Calculated properties

## Ir2Co5Ni (C2/m), -1.6% uniaxial strain along [100]
GGA-PBEsol results
V/N: 11.4 Å3/atom

## LiNbS3 (R3c), -3% biaxial strain in the (0001) plane
r²SCAN results
V/N: 18.8 Å3/atom

## Pt8GeSi7 (Cm)
SevenNet-0 (machine-learned potential) results
V/N: 15.7 Å3/atom

## Au2 C1 Na4 S1 (Amm2)
PBE+D3(BJ) results
V/N: 18.9 Å3/atom